SevenNet-0+D3(BJ) (machine-learned potential) gives an atomically thin sheet of CaSn2O3 [#62] (2 layers thick) a cleavage energy E_cl of 0.31 J/m^2.